Calculated properties

Formula; Symmetry; Theory; Remark; Maximum zone-center phonon frequency (no LO-TO splitting) [cm^-1]
Ag2Au5In3; #15; DFT-PBEsol; without LO-TO splitting; 160
Zn3Zr2; #43; PET-OMat-S (machine-learned potential); without LO-TO splitting; 241
AlGeO3; #162; MACE-MPA-0 (machine-learned potential); without LO-TO splitting; 713
AgCu9; #65; EAM (force field); without LO-TO splitting; 249
LaPdBi2; P4/nmm; PET-OMat-S (machine-learned potential); without LO-TO splitting; 125
Mg2Sr3; #123; DFT-PBEsol; without LO-TO splitting; 170
Hg3STe2; Imm2; Stillinger-Weber (force field); without LO-TO splitting; 329
C4HfMoZr2; #12; DFT-PBEsol; without LO-TO splitting; 684
TaRh2Zn; I4/mmm; PET-MAD-S 1.6 (machine-learned potential); without LO-TO splitting; 203
SSc3Se2; #71; DFT-PBEsol; without LO-TO splitting; 372
BaCoTaO5; C2/c; DFT-PBEsol; without LO-TO splitting; 870
Al2Ga2N3P; #160; DFT-PBEsol; without LO-TO splitting; 705
Mg2Rh3Si; #65; PET-OMAD-S (machine-learned potential); without LO-TO splitting; 373
AlPt5; #123; DFT-PBEsol; without LO-TO splitting; 350
As2Cs2Ga2O; #12; MACE-MPA-0 (machine-learned potential); without LO-TO splitting; 572
Sc4GaGeC2; P-6m2; MACE-MPA-0 (machine-learned potential); without LO-TO splitting; 453
LaPtGe2; Cmcm; PET-OMAD-S (machine-learned potential); without LO-TO splitting; 231
Co3Fe4Ni2Pt; #99; DFT-r2SCAN; without LO-TO splitting; 304
AgAl3Ti2; #65; PET-OMat-S (machine-learned potential); without LO-TO splitting; 328
O2Sb3Sr6; #139; DFT-PBEsol; without LO-TO splitting; 330
PbSSeSn; #166; MACE-MPA-0 (machine-learned potential); without LO-TO splitting; 222
Ni2RhZn3; #123; MACE-MPA-0 (machine-learned potential); without LO-TO splitting; 206
CaGa5PdPt; #44; SevenNet-l3i5 (machine-learned potential); without LO-TO splitting; 252
Mg3Ga2Al; Ibam; DFT-PBEsol; without LO-TO splitting; 339